DFT results

When a Pt2NiSi4(10-11) slab (space group R-3m, rhombohedral) (9.7 Å thick) is calculated with mBEEF (remark: doubtful: it includes the strain energy of another functional's geometry), the surface energy per unit area is 1.11 J/m². When an InBiTe2(11-20) slab (space group R-3m, rhombohedral) (6.7 Å thick) is calculated with PET-OMat-S (machine-learned potential), the surface energy per unit area is 0.34 J/m².